DFT results

oxygen vacancy containing a single hydrogen atom, amorphous InGaZnO<sub>4</sub>, 270 K/ps cooling (charge +1, with H bonded to Zn at 1.70 Å, Zn at 1.93 Å, In at 2.04 Å, and 2.71 Å from the nearest O) was studied in r2SCAN meta-GGA (remark: a learned potential made the glass; this method's wavenumbers just missed their lab check), where its frequency of the highest harmonic H mode equals 1389 1/cm and its net Bader charge of H equals -0.47 e.